compound & symmetry & theory & largest component of the Pockels tensor [pm/V] & largest EO figure of merit n³r [pm/V] & maximum electro-optic figure of merit n³r/ε (ε along the field) [pm/V] \\
\hline
Bi$_2$GeO$_5$ & Cmc2$_1$, no. 36 & DFT-r2SCAN & 9.99 & 110 & 2.89 \\
YAsO3 & R3m & DFT-r2SCAN & 3.68 & 22.2 & 3.03 \\
Lu$_3$O$_{12}$Y$_5$ & P1, no. 1 & DFT-r2SCAN & 0.21 & 1.58 & 0.12 \\
AsO$_3$Sr & P1, no. 1 & DFT-r2SCAN & 3.14 & 16.3 & 1.93 \\
MgO$_3$Zn$_2$ & Imm2, no. 44 & DFT-r2SCAN & 2.46 & 17.3 & 2.31 \\
Ba3ZnB5O10(PO4) & Pmn21 & DFT-r2SCAN & 1.52 & 7.42 & 0.87 \\
LiB6C & Amm2 & DFT-r2SCAN & 0.29 & 4.48 & 0.64 \\
Ca$_3$Hf$_4$O$_{12}$Sr & Pm, no. 6 & DFT-r2SCAN & 0.81 & 6.73 & 0.26 \\
Ga$_2$Se$_3$ & I4$_1$md, no. 109 & r²SCAN and r²SCAN+rVV10 & 1.63 & 20.2 & 2.78 \\
Cs$_2$O$_3$Te & P321, no. 150 & r²SCAN and r²SCAN+rVV10 & 2.82 & 14.0 & 1.67 \\
CsTbSiS₄ & P2₁2₁2₁ & r²SCAN and r²SCAN+rVV10 & 0.69 & 6.01 & 0.64 \\
HfSSe & P3m1, no. 156 & r²SCAN and r²SCAN+rVV10 & 5.53 & 141 & 5.44 \\
wurtzite MgS & P63mc & DFT-r2SCAN & 1.59 & 11.8 & 1.76 \\
cubic perovskite BaO$_3$Zr & - & DFT-r2SCAN & 0.00 & 0.00 & 0.00 \\
PtRuSb$_2$Zr$_2$ & I$\bar{4}$2d, no. 122 & DFT-r2SCAN & 0.43 & 27.9 & 1.17 \\
In$_2$Mg$_3$Se$_6$ & R3, no. 146 & r²SCAN and r²SCAN+rVV10 & 2.87 & 35.0 & 3.94 \\